With DFT-r2SCAN, we obtain for substitutional Nb on the Y site in Al3 N4 Y1 (No. 8) (chemically ordered alloy) (remark: this charge state isn't settled) a shortest Nb–N bond length, q = 0 of 2.04 Å and a Nb dopant offset from the lattice site at q = 0 of 0.15 Å.